Simulation summary

r2SCAN+rVV10 predicts that Ba-doped SrTiO3 perovskite (4 Ba replacing Sr per 8 f.u.) (one quasi-random cell, (111) film at -2% biaxial strain, space group Cc) (remark: not checked against measurements; for one orientation of the dopants) has a total-energy difference (strained minus stress-free cell) of 54.7 meV per formula unit and a ⟨σ∥⟩ (tension positive) of -7.7 GPa.